Calculated properties

PBE0-D3(BJ)/SMD//B3LYP-D4 gives the aqueous oxidation of the Si-H bond of SiH(CH3)2-H (a cluster model of hydrogen-rich SiC or SiCO) by peracetic acid (3 further explicit waters, etchant at 1 mol/L, one-step oxidation) (remark: this method missed its lab check; the change with temperature is unreliable; B3LYP-D4 and ωB97M-V disagree, so the saddle may be misplaced) a log10 of the Eyring rate per bond in s⁻¹ (80 °C, 1 mol/L of etchant) of -4.2.